Calculated properties

compound	case	functional	remark	result
glassy InGaZnO4	Ga atom (bonded to 4 O; 2.47 Å from the defect) at an O vacancy holding two H (charge +2; as one H on metal and a hydroxyl; the missing O was bonded to 1 In, 1 Ga and 1 Zn; nearest metals Zn at 1.9 Å, Ga at 2.0 Å, In at 2.5 Å, Ga at 2.7 Å and Ga at 3.1 Å)	LAK on r²SCAN geometries	such values missed their lab check; a learned potential made the glass	⁷¹Ga NMR quadrupolar coupling parameter C_Q -12.3 MHz
amorphous indium gallium zinc oxide with an atomic ratio of In:Ga:Zn = 1:3:2	Ga atom (bonded to 4 O; 3.05 Å from the defect) at an O vacancy holding two H (charge 0; as two H on metals; the missing O was bonded to 1 Ga and 3 Zn; nearest metals Ga at 1.8 Å, Zn at 2.0 Å, Zn at 2.2 Å, Zn at 2.2 Å and Ga at 3.0 Å)	r²SCAN	such values missed their lab check; a learned potential made the glass	⁷¹Ga NMR quadrupolar coupling parameter C_Q 16.2 MHz; electric field gradient asymmetry parameter 0.51
glassy Ga2O3	Ga atom (bonded to 4 O; 3.43 Å from the defect) at interstitial H (charge -1; as a hydroxyl; nearest metals Ga at 2.4 Å, Ga at 2.7 Å, Ga at 2.8 Å, Ga at 2.9 Å and Ga at 3.1 Å)	HSE06 on r²SCAN geometries	such values missed their lab check; a learned potential made the glass; metals trap two of the electrons, and in HSE06 such forms are almost never as stable as charge +1	⁷¹Ga NMR quadrupolar coupling parameter C_Q 23.3 MHz
amorphous indium gallium zinc oxide with an atomic ratio of In:Ga:Zn = 2:2:1	Ga atom (bonded to 5 O at 1.87 to 2.08 Å), defect-free, quenched sample 5	LAK on r²SCAN geometries	such values missed their lab check; a learned potential made the glass	⁷¹Ga NMR quadrupolar coupling parameter C_Q -25.9 MHz
amorphous indium gallium zinc oxide with an atomic ratio of In:Ga:Zn = 3:1:2	Ga atom (bonded to 4 O at 1.81 to 1.88 Å) (the lower in coupling of 2 such), defect-free, quenched sample 4	r²SCAN with semicore states	such values missed their lab check; a learned potential made the glass	⁷¹Ga NMR quadrupolar coupling parameter C_Q 14.9 MHz
amorphous indium-gallium oxide (2:1 In:Ga)	Ga atom (bonded to 5 O at 1.86 to 2.03 Å), defect-free, quenched sample 2	LAK on r²SCAN geometries	such values missed their lab check; a learned potential made the glass	⁷¹Ga NMR quadrupolar coupling parameter C_Q 19.3 MHz
amorphous indium gallium zinc oxide with an atomic ratio of In:Ga:Zn = 2:1:3	Ga atom (bonded to 5 O; 2.66 Å from the defect) at an O vacancy holding one H (charge -1; as H on metal; the missing O was bonded to 1 In, 2 Ga and 1 Zn; nearest metals Ga at 1.3 Å, In at 1.7 Å, Zn at 2.7 Å, Ga at 3.1 Å and Zn at 3.3 Å)	LAK on r²SCAN geometries	such values missed their lab check; a learned potential made the glass; metals trap two of the electrons, and in HSE06 such forms are almost never as stable as charge +1	⁷¹Ga NMR quadrupolar coupling parameter C_Q 25.3 MHz
amorphous indium gallium zinc oxide with an atomic ratio of In:Ga:Zn = 10:1:1	Ga atom (bonded to 5 O; 3.99 Å from the defect) at an O vacancy holding one H (charge -1; as H on metal; the missing O was bonded to 3 In and 1 Zn; nearest metals In at 1.7 Å, In at 2.0 Å, In at 2.3 Å, In at 3.5 Å and In at 3.9 Å)	LAK on r²SCAN geometries	such values missed their lab check; a learned potential made the glass; it may ionize in a larger cell; metals trap two of the electrons, and in HSE06 such forms are almost never as stable as charge +1	⁷¹Ga NMR quadrupolar coupling parameter C_Q 16.5 MHz
amorphous In-Ga-Zn oxide (In:Ga:Zn = 1:2:1)	Ga atom (bonded to 6 O; 3.80 Å from the defect) at an O vacancy holding one H (charge +1; as H on metal; the missing O was bonded to 1 In, 2 Ga and 1 Zn; nearest metals Ga at 1.8 Å, In at 2.0 Å, Ga at 2.5 Å, Zn at 2.6 Å and Ga at 3.7 Å)	LAK on r²SCAN geometries	such values missed their lab check; a learned potential made the glass	⁷¹Ga NMR quadrupolar coupling parameter C_Q 17.1 MHz
amorphous gallium-zinc oxide (1:1 Ga:Zn)	Ga atom (bonded to 4 O; 3.56 Å from the defect) at interstitial H (charge -1; as H on metal; nearest metals Ga at 1.6 Å, Ga at 2.2 Å, Ga at 3.0 Å, Zn at 3.1 Å and Zn at 3.3 Å)	LAK on r²SCAN geometries	such values missed their lab check; a learned potential made the glass; usually not the lowest form at this charge	⁷¹Ga NMR quadrupolar coupling parameter C_Q 12.7 MHz
amorphous gallium-zinc oxide (5:1 Ga:Zn)	Ga atom (bonded to 5 O; 3.78 Å from the defect) at an O vacancy (charge 0; the missing O was bonded to 3 Ga; nearest metals Ga at 1.6 Å, Ga at 1.6 Å, Ga at 2.3 Å, Ga at 3.3 Å and Ga at 3.7 Å)	r²SCAN	such values missed their lab check; a learned potential made the glass	⁷¹Ga NMR quadrupolar coupling parameter C_Q -14.1 MHz; electric field gradient asymmetry parameter 0.85
amorphous indium-gallium oxide (3:1 In:Ga)	Ga atom (bonded to 4 O; 3.40 Å from the defect) at an O vacancy holding one H (charge -1; as H on metal; the missing O was bonded to 3 In and 1 Ga; nearest metals Ga at 1.6 Å, In at 2.3 Å, In at 2.6 Å, In at 3.0 Å and In at 3.6 Å)	HSE06 on r²SCAN geometries	such values missed their lab check; a learned potential made the glass; it may ionize in a larger cell; metals trap two of the electrons, and in HSE06 such forms are almost never as stable as charge +1	⁷¹Ga NMR quadrupolar coupling parameter C_Q 11.4 MHz
amorphous indium gallium zinc oxide with an atomic ratio of In:Ga:Zn = 1:1:2	Ga atom (neighbours O at 1.80, 1.84 and 1.86 Å; H at 1.60 Å; nearest metal In at 2.83 Å; 1.6 Å from the defect) at an O vacancy holding one H (charge +1; as H on metal; the missing O was bonded to 2 Ga and 1 Zn; nearest metals Ga at 1.7 Å, Ga at 1.9 Å, Zn at 2.0 Å, In at 3.2 Å and Zn at 3.4 Å)	HSE06 on r²SCAN geometries	such values missed their lab check; a learned potential made the glass	⁷¹Ga NMR quadrupolar coupling parameter C_Q 14.5 MHz; electric field gradient asymmetry parameter 0.38
amorphous In-Ga-Zn oxide (In:Ga:Zn = 3:1:1)	Ga atom (bonded to 4 O; 3.93 Å from the defect) at an O vacancy holding one H (charge +1; as H on metal; the missing O was bonded to 2 In and 1 Ga; nearest metals Ga at 1.6 Å, In at 2.2 Å, In at 2.6 Å, In at 3.2 Å and In at 3.6 Å)	HSE06 on r²SCAN geometries	such values missed their lab check; a learned potential made the glass	⁷¹Ga NMR quadrupolar coupling parameter C_Q -18.7 MHz
amorphous indium gallium zinc oxide with an atomic ratio of In:Ga:Zn = 1:3:6	Ga atom (bonded to 4 O at 1.83 to 1.92 Å) (the higher in coupling of 2 such), defect-free, quenched sample 1	LAK on r²SCAN geometries	such values missed their lab check; a learned potential made the glass	⁷¹Ga NMR quadrupolar coupling parameter C_Q 20.9 MHz
amorphous In-Ga-Zn oxide (In:Ga:Zn = 4:2:3)	Ga atom (bonded to 4 O at 1.82 to 1.89 Å), defect-free, quenched sample 6	LAK on r²SCAN geometries	such values missed their lab check; a learned potential made the glass	⁷¹Ga NMR quadrupolar coupling parameter C_Q 18.2 MHz
amorphous gallium-zinc oxide (2:1 Ga:Zn)	Ga atom (bonded to 5 O at 1.83 to 2.07 Å), defect-free, quenched sample 2	r²SCAN with semicore states	such values missed their lab check; a learned potential made the glass	⁷¹Ga NMR quadrupolar coupling parameter C_Q 10.2 MHz
amorphous indium gallium zinc oxide with an atomic ratio of In:Ga:Zn = 2:1:1	Ga atom (with a share of the trapped electrons; neighbours O at 1.83, 1.87 and 1.89 Å; nearest metal In at 2.62 Å; 4.23 Å from the defect) at interstitial H (charge -1; as a hydroxyl; nearest metals In at 2.8 Å, In at 2.8 Å, In at 2.9 Å, In at 3.0 Å and In at 3.1 Å)	r²SCAN	such values missed their lab check; a learned potential made the glass; it may ionize in a larger cell; metals trap two of the electrons, and in HSE06 such forms are almost never as stable as charge +1; includes a lasting rearrangement of the glass	⁷¹Ga NMR quadrupolar coupling parameter C_Q 14.3 MHz; electric field gradient asymmetry parameter 0.60
amorphous gallium-zinc oxide (1:2 Ga:Zn)	Ga atom (bonded to 4 O at 1.83 to 1.88 Å) (the highest in coupling of 3 such), defect-free, quenched sample 2	r²SCAN with semicore states	such values missed their lab check; a learned potential made the glass	⁷¹Ga NMR quadrupolar coupling parameter C_Q 22.0 MHz
amorphous indium-gallium oxide (1:5 In:Ga)	Ga atom (bonded to 5 O; 3.51 Å from the defect) at an O vacancy holding one H (charge +1; as H on metal; the missing O was bonded to 1 In and 3 Ga; nearest metals Ga at 2.0 Å, In at 2.3 Å, Ga at 2.4 Å, Ga at 2.9 Å and In at 3.6 Å)	HSE06 on r²SCAN geometries	such values missed their lab check; a learned potential made the glass	⁷¹Ga NMR quadrupolar coupling parameter C_Q 14.4 MHz
amorphous indium gallium zinc oxide with an atomic ratio of In:Ga:Zn = 2:1:2	Ga atom (bonded to 4 O; 3.70 Å from the defect) at interstitial H (charge -1; as H on metal; nearest metals Ga at 1.7 Å, In at 1.9 Å, In at 3.0 Å, Ga at 3.0 Å and In at 3.2 Å)	LAK on r²SCAN geometries	such values missed their lab check; a learned potential made the glass; usually not the lowest form at this charge	⁷¹Ga NMR quadrupolar coupling parameter C_Q 20.9 MHz